Simulation summary

(001) anatase hafnium oxide surface (I41/amd), 7.9 Å thick film; MACE-MPA-0 (machine-learned potential); surface energy γ: 1.24 J/m²
(001) CoCu surface (P2/m), 14.2 Å thick film; DFT (PBEsol); workfunction: 5.04 eV
(110) cesium hexafluorosilicate surface (Fm-3m), 12.5 Å thick film; HSE06@PBE; computed VBM–CBM gap: 8.47 eV
Co2Rh (P-3m1); DFT (PBE); DOS near E_F (about ±0.2 eV): 1.248 states/eV per atom; mean Fermi velocity ⟨v_F⟩: 3.158 10⁵ m/s; spin polarization ratio near the Fermi energy: -46.22 %; Hill-averaged shear modulus G_H: 109.2 GPa; Young's modulus (Voigt–Reuss–Hill average): 280.2 GPa; C11: 396.9 GPa
(001) palladium diselenide surface (Pa-3), 9.4 Å thick film; RPBE; DOS near E_F (about ±0.2 eV): 0.415 states/eV per atom
ZnIn2Se4 (I-4); DFT (PBE); lattice constant a: 5.809 Å; lattice constant c: 11.77 Å; volumetric mass density: 5.107 g cm⁻³; mean nearest-neighbour (NN) spacing: 2.541 Å; In–neighbour distance averaged over the 4 closest atoms: 2.638 Å [experiment: a = 5.711, c = 11.42 Å (defect chalcopyrite, 298 K), density 5.44 g/cm³ (defect chalcopyrite)]
In2Mg3O8Si (P1), point defect V_{In}^{×} (site 1 of 2), relative to the pure elements, supercell of 28 atoms; r2SCAN meta-GGA; formation energy: 9.51 eV
(100) CaCu2Si2 surface (I4/mmm), 6.1 Å thick film; DFT (PBE); surface energy γ: 1.20 J/m²